Simulation summary

Nb2CSSe in P3m1
functional: r²SCAN+D3(BJ)
DOS near E$_F$ (about ±0.4 eV): 0.264 states/eV per atom

GaZnBa in Pnma, No. 62, neutral Ga vacancy (VGa), 24-atom cell
functional: HSE12s
DOS near E$_F$ (about ±0.4 eV): 0.512 states/eV per atom

Ga$_6$Au$_6$Ni$_2$Co in R3, No. 146
functional: GGA-PBEsol
DOS near E$_F$ (about ±0.4 eV): 0.501 states/eV per atom
ΔE$_{mix}$ vs. P3m1 CoAu$_2$Ga$_2$ and P3m1 NiAu$_2$Ga$_2$: -1.150 meV per atom

fcc aluminium
functional: r²SCAN
DOS near E$_F$ (about ±0.4 eV): 0.356 states/eV per atom